Calculated properties

crystal & symmetry & case & functional & remark & result \\
\hline
entrance-channel complex of the gas-phase MoOF$_{4}$ + SiH(NH$_{2}$)$_{3}$ → MoH(OSi(NH$_{2}$)$_{3}$)F$_{4}$ reaction & - & singlet; second reactant: a molecular model of a hydride on nitride; surface modeled: silicon nitride & ωB97M-V//ωB97X-D3(BJ) & not checked against measurements & enthalpy at 298 K relative to the separated reactants -58.9 kJ/mol \\
second transition state in the aqueous cleavage of the Si-O bond of Si(OH)2-O in the ring Si(OH)2O(SiH2O)2 (a cluster model of strained SiO2) by HF2⁻ & - & 3 further explicit waters, etchant at 1 mol/L, associative path; at this point: Si-O breaks and H transfer & ωB97M-V/SMD//B3LYP-D4 & - & Si-O Wiberg bond order (bond to the leaving group) 0.39; intrinsic atomic orbital charge on the central Si 1.92 e; intrinsic atomic orbital charge on the leaving O -0.92 e \\
rutile TiO2 & P42/mnm & vacancy of Ti, charge -3, spin 1/2, about C1 symmetry, nucleus: Ti with 6 O at 1.87 to 2.03 Å, 1.99 Å from the atom with the most spin & HSE06 & this charge is never the stable one & isotropic ⁴⁷Ti hyperfine coupling a 3.72 MHz; axial ⁴⁷Ti hyperfine coupling b (A∥ = a + 2b) -0.19 MHz; quadrupole coupling eQVzz/h of ⁴⁷Ti 19.2 MHz; field-gradient asymmetry η 0.25; net spin on the atom (in its Voronoi cell) -0.031 electrons; net s spin on the atom (in its PAW sphere) -0.002 electrons \\
hydroxylated α-cristobalite SiO$_{2}$(101) (single silanols, 4.9 OH/nm²) & - & O atom (in a molecule with no bond to the surface; bonded to C; accepting 2 H bonds from O) of intact adsorbed CF3COOH, surface coverage 0.61 nm⁻² & PBEsol ΔSCF on r²SCAN+rVV10 geometries & not checked against measurements & core-level O 1s binding-energy shift (relative to O bonded to C in gaseous CF3COOH) -0.59 eV \\
Ti(NH3)Cp adsorbed on N/Ti-terminated TiN(100) & - & - & RPBE//rev-vdW-DF2 & the same calculation in rev-vdW-DF2 missed its lab check & formation energy (against Ti(s), CH4(g), NH3(g) and H2(g)) 6.22 eV \\
reaction Ru(Me-amd)2(CO)2* → Ru(Me-amd)(CO)2* + Me-amd* on Ru(0001) precovered with 5.0 H per nm² & - & 1.59 nm² cell, Me-amd: N,N'-dimethylacetamidinate & RPBE//rev-vdW-DF2 & the search may have missed a lower arrangement of the layer; DFT didn't follow the whole path; the clean surface's value is doubtful & energy of the transition state less that on the clean surface, both relative to the gas 0.11 eV \\
Ti(OiPr)4 adsorbed on hydroxylated monoclinic HfO2(-111), with 2.3 terminal OH, 2.3 bridging OH and 2.3 H2O per nm² & - & 0.57 intact molecules per nm² & HSE06-D3//r²SCAN+rVV10 & not checked against measurements; a bond of the surface opens & adsorption energy (negative if bound) -2.58 eV \\
8-formula-unit anatase TiO$_{2}$ supercell with 1 Hf substituted for Ti & - & coherently strained (101) film, biaxial ε$_{∥}$ = 0%, P$\bar{4}$2m symmetry & r²SCAN+rVV10 & not checked against measurements & calculated band gap 2.54 eV \\
isolated system of one neutral phosphorus atom and one neutral zirconium atom & - & lowest state identified, spin-unrestricted SCF & scalar-relativistic r²SCAN & - & expectation value of S² (0.5 Å apart) 0.75; expectation value of S² (0.6 Å apart) 0.75; expectation value of S² (0.7 Å apart) 0.75; expectation value of S² (0.8 Å apart) 0.75; expectation value of S² (0.9 Å apart) 0.75; expectation value of S² (1 Å apart) 3.75 \\
Ge(100)-(2×1), with one H on each dimer atom & - & reaction Ge-H* + MoO2Cl2 → Ge-Cl* + MoHO2Cl (ligand's swap with surface hydrogen), 1.28 nm² cell & r²SCAN+rVV10 & not checked against measurements & adsorption energy before reaction (negative if bound) -0.47 eV; reaction energy (from the separated reactants to the separated products) 0.69 eV; reaction energy (from the separated reactants to the adsorbed products, before desorption) 0.18 eV; desorption energy of the gaseous product 0.51 eV \\
clean Si(111)-2×2 with adatoms & - & band of the umbrella of SiH3 bonded to Si (one mode per cell) at the reacting site after the step SiH4(g) → SiH3* + H* (at an adatom and the nearest rest atom (bare Si and bare Si)), 1.5 nm² cell & rev-vdW-DF2 & the product may have lower forms & harmonic wavenumber 830 cm-1 \\
4H-carborundum & - & Mn-for-Si substitution, 4H polytype, charge -1, spin 2, on the quasi-cubic site of Si, about Cs symmetry, nucleus: Si with 4 C at 1.83 to 1.90 Å, 3.09 Å from the atom with the most spin, mean of 2 alike, the lower in isotropic coupling's size of 2 such & r²SCAN on HSE06 geometries & - & net spin on the atom (in its Voronoi cell) 0.021 electrons \\
hydroxylated m-ZrO$_{2}$($\bar{1}$11), bridging OH coverage 4.5 nm⁻² & - & tricarbonyl(2,3-dimethylbutadiene)ruthenium adsorbed, supercell area of 1.33 nm² & ωB97M-V//r²SCAN+rVV10 & not checked against measurements & molecular adsorption energy (negative if bound) -1.02 eV \\
wurtzite Al0.67Sc0.33N with Zn on 18.8% of the cation sites and compensating vacancies on 6.25% of the N sites & - & stress-free, one quasi-random Al23Sc16Zn9N45 cell, lowest unconstrained path found for polarization reversal in 48 formula units & r2SCAN & not checked against measurements & switching barrier 35.1 meV per formula unit \\
zinc-blende indium monophosphide & - & Ga-for-P substitution, overall spin moment 2 μB when the defect charge is 0, 1 μB when it is -1 & DD-r²SCAN & the spin is unsure & mass-weighted displacement ΔQ between the charge states (0/-1) 3.10 amu^½ Å; largest displacement of an atom between the charge states (0/-1) 0.15 Å \\
tetragonal (P42/nmc) HfO2 with N on 3.12% of the anion sites and F on 3.12% of the anion sites & - & σ = 0, Hf$_{32}$O$_{60}$N$_{2}$F$_{2}$ supercell & LDA & not checked against measurements; the tetragonal cell is distorted, and is tetragonal only on average & shortest edge of the pseudocubic cell 5.012 Å; middle edge of the pseudocubic cell 5.041 Å; longest edge of the pseudocubic cell 5.124 Å \\
monoclinic indium gallium zinc oxide & P2/m & O interstitial, Ga and Zn ordered in rows, charge 0, C1 but nearly Cs symmetry, local vibrational mode: the only one, mainly a stretch of O-O & r2SCAN & - & share of the mode's kinetic energy (on an O 1.45 Å from the defect's O) 0.54; share of the mode's kinetic energy (on the defect's O) 0.46 \\
aqueous conversion of [PbF(OH)(H2O)2] (seesaw, singlet) to [PbF(OH)] (bent, singlet) & - & H₂O(l) used to balance the equation & LC-ωPBE-D3(BJ)/SMD//B3LYP-D4 with no outer waters & not checked against measurements & standard Gibbs energy change at 25 °C -5.7 kJ/mol \\
decomposition CH$_{3}$CH* → CH$_{3}$C* + H* over Ni-terminated δ-Ni$_{2}$Si(100), indexed with b < a < c & - & - & rev-vdW-DF2 & this method missed its lab check & activation barrier from the adsorbed reactant 0.75 eV \\
wurtzite AlN & P63mc & Ca on Al's site, in its lowest form at each charge & HSE06 & not checked against measurements & lowest principal value of the elastic dipole (positive if it expands the crystal) (charge -1, Fermi level at the valence band top) 8.0 eV; middle principal value of the elastic dipole (positive if it expands the crystal) (charge -1, Fermi level at the valence band top) 22.1 eV; highest principal value of the elastic dipole (positive if it expands the crystal) (charge -1, Fermi level at the valence band top) 22.1 eV \\
an O vacancy in a stack of amorphous HfO2 between Pt(111) electrodes & - & 9.4 Å from the electrode's outer plane at interface 1, in the amorphous HfO2, at a site bonded to 4 Hf, 9.9×10¹³ per cm² & HSE06 & one site in one model; includes a wider rearrangement of the stack; a lone defect's would differ; run without spin; not checked against measurements & formation energy at the electrode's Fermi level (against O2 molecules) 2.25 eV; scavenging energy to move this site's O into the electrode (negative if favourable) (between the electrode's inner atoms) 3.20 eV \\
cubic In$_{3}$AlAs$_{4}$ & P$\bar{4}$3m & Zr-for-Al substitution, ordered alloy & HSE06 & - & distance from the Zr atom to its nearest neighbour, As (charge +1) 2.61 Å; displacement of the Zr atom from the lattice site (charge +1) 0.02 Å \\
an N vacancy near the interface of SiO2 on the polar faces of GaN & - & 3.9 Å into the GaN from interface 1, the Ga face, (0001), of GaN against SiO2, at a site bonded to 4 Ga & HISS & one site in one model; the same calculation in HSE06 missed its lab check & effective correlation energy U (charge +1) 2.54 eV; effective correlation energy U (charge 0) -0.01 eV \\
cubic PdAsSe & P2$_{1}$3 & r2SCAN lattice parameters and atomic positions & HSE06 & - & product ρλ of resistivity and mean free path (constant mean free path) 18.5 ×10⁻¹⁶ Ω m² \\